Simulation summary

| formula | space group | case | method | remark | result |
|---|---|---|---|---|---|
| Ba3IrC3N3 (0001) surface | P63/m, hexagonal | 5.7 Å film | PET-MAD-S 1.6 (machine-learned potential) | - | E_surf 0.47 J m⁻² |
| Sr2TiRuO6 | Fm-3m | neutral Sr vacancy, 40-atom cell | HSE06 | - | density of states N(E) averaged over approximately EF ± 0.4 eV 0.111 states/eV per atom; DOS spin polarization near EF -100 %; net spin magnetic moment per cell 10 Bohr magnetons; maximum local spin moment 1.562 Bohr magnetons |
| antiperovskite Ba3SnO | Pm-3m, cubic | Se_O, 1 in 8 | r2SCAN | - | energy of substitution 2.83 eV |
| Y2ScIn2 | P4/mbm, tetragonal | - | r2SCAN+D3(BJ) | - | formation enthalpy -0.56 eV per atom |
| Sr2MgAu (110) surface | P4/mmm, tetragonal | 16.1 Å film | PBEsol | - | E_surf 0.53 J m⁻² |
| Sr2YSbO6 (11-20) surface | R-3, rhombohedral | 8.8 Å film | PBEsol | - | electron affinity χ 3.39 eV |
| Ba2AuO2I (11-20) surface | R-3m, rhombohedral | 8.7 Å film | rev-vdW-DF2 | - | electron affinity χ 2.04 eV |
| FeCo4Ni7 (001) surface | P-1, triclinic | 12.0 Å film | HSE06 | - | calculated electronic band gap 0.00 eV |
| CuIn2PSe2 | I-4m2, tetragonal | Cd_Cu, 1 in 5 | r2SCAN | - | lattice parameter a 4.198 Å; lattice parameter c 17.58 Å; avg. dopant–NN distance (4 neighbors) 2.659 Å; volume change per atom 3.340 % |
| FrAsSe3 | P21, monoclinic | - | HLE17 | - | calculated largest spacing between adjacent energy levels near the Fermi level 1.781 eV; calculated energy gap between occupied and unoccupied states 1.781 eV |
| ordered Ta0.5Nb0.5W3 (100) surface | Imm2, orthorhombic | 7.9 Å film | r2SCAN+SOC | - | work function Φ 4.14 eV |
| HgMoO4 | C2/c, monoclinic | - | AK13 | - | calculated largest spacing between adjacent energy levels near the Fermi level 2.585 eV; calculated energy gap between occupied and unoccupied states 2.585 eV |
| La3In2Ge | - | (10-10) film, about 9 Å thick (on the ordered crystal's own axes), with Ga for the outermost In | r2SCAN | - | density of states N(E) averaged over approximately EF ± 0.2 eV 0.641 states/eV per atom |
| Cu2HgSnS2Te2 | Fmm2, orthorhombic | Ag_Hg, 1 in 4 | HSE06 | - | density of states N(E) averaged over approximately EF ± 0.4 eV 0.195 states/eV per atom |
| Y6CoCu5 | Immm, orthorhombic | - | MACE-MPA-0 (machine-learned potential) | without LO-TO splitting | top zone-centre optical mode 143 cm^-1 |
| ordered Cd0.2Zn0.8Se0.4Te0.6 | R3m, rhombohedral | - | Stillinger-Weber (force field) | - | volume 26.9 Å^3/atom |
| SrMg2O3 (010) surface | Immm, orthorhombic | 8.3 Å film | MVS | - | valence band maximum below the vacuum level 4.73 eV |
| ordered Cd0.5Zn0.5S | P-4m2, tetragonal | neutral O_i, 32-atom cell | r2SCAN+D4 | - | calculated largest spacing between adjacent energy levels near the Fermi level 1.755 eV; calculated energy gap between occupied and unoccupied states 1.755 eV |
| Nb2CN (110) surface | Cmc21, orthorhombic | 8.2 Å film | r2SCAN | - | E_surf 2.66 J m⁻² |
| KInGe2O6 | C2/c, monoclinic | - | r2SCAN | - | closest atom–atom distance 1.720 Å |
| Zr2Ti3VN8 | Cm, monoclinic | - | r2SCAN+D3(BJ) | - | formation enthalpy -1.70 eV per atom |
| Ti2NbZn3 | P4/mmm, tetragonal | Ta_Ti, 1 in 8 | r2SCAN | - | density of states N(E) averaged over approximately EF ± 0.4 eV 0.747 states/eV per atom |
| Cu2GeSSe2 (100) surface | Cmc21, orthorhombic | 11.5 Å film | HSE06 | - | valence band maximum below the vacuum level 5.48 eV |
| ilmenite-type ZnGeO3 | - | Re_Zn, 1 in 8 | vdW-DF2 | doubtful: the moment doesn't fit the electron count, so bands are partly filled on this k-mesh | net spin magnetic moment per cell 1.317 Bohr magnetons; maximum local spin moment 1.144 Bohr magnetons |
| ordered Cd0.25Hg0.75S | P-43m, cubic | - | PBEsol | - | volume 25.4 Å^3/atom |
| Pd5CuSe8 | I-4m2, tetragonal | neutral C_i, 28-atom cell, from the pure elements | r2SCAN+SOC | doubtful: it includes the strain energy of another functional's geometry | E_f 3.50 eV |
| Ga6P3As2Sb | Cm, monoclinic | Sn_As (site 2 of 2), 1 in 6 | LDA | doubtful: it includes the strain energy of another functional's geometry | energy of substitution 1.41 eV |
| Ti5Sn3 | P63/mcm, hexagonal | Lu_Sn, 1 in 12 | HSE06 | - | density of states N(E) averaged over approximately EF ± 0.4 eV 0.567 states/eV per atom |
| HfSe3 | P21/m | Cu substituting for Hf, 1 in 8 | rVV10 | - | density of states N(E) averaged over approximately EF ± 0.4 eV 0.297 states/eV per atom |
| ordered In0.2Ga0.2Al0.6Sb (010) surface | Imm2, orthorhombic | 4.4 Å film | r2SCAN | - | calculated electronic band gap 1.31 eV |
| Ta3V | Fm-3m, cubic | - | OFR2 | - | density of states N(E) averaged over approximately EF ± 0.2 eV 1.531 states/eV per atom; average vF 4.568 10⁵ m/s |
| ordered Zr0.5Ti0.5SeTe | P2/m, monoclinic | 2D sheet, 1 layer | TASK | - | work function Φ 4.94 eV |